Computed values

## zinc-blende InAs (F-43m, cubic), Li_In
r2SCAN+rVV10 results
shortest Li–As bond length, q = -2: 2.45 Å
off-center distance of the Li dopant, charge state -2: 0.15 Å